Calculated properties

DD-PBE0 on HSE06 geometries predicts that a vacancy of Hf next to a vacancy of O in monoclinic HfO2 [P21/c] (charge -1, spin 1/2, on the O site with 3 Hf at a mean 2.08 Å, about C1 symmetry, nucleus: O with 3 Hf at 2.04 to 2.11 Å, 2.55 Å from the atom with the most spin) (remark: this charge is never the stable one; the sign means little, as η is near 1) has an oxygen-17 quadrupole coupling constant (QCC) of -0.80 MHz.
r²SCAN on HSE06 geometries predicts that nitrogen incorporated on the oxygen sublattice adjacent to a hydrogen interstitial (N_O–H_i) in quartz (silica) [P3221] (charge -1, spin 1/2, about C1 symmetry, nucleus: O with 2 Si at 1.59 to 1.66 Å, 2.58 Å from the atom with the most spin) (remark: this charge is never the stable one) has an oxygen-17 quadrupole coupling constant (QCC) of -5.37 MHz and a spin density integrated over the atom's Voronoi cell of 0.054 electrons.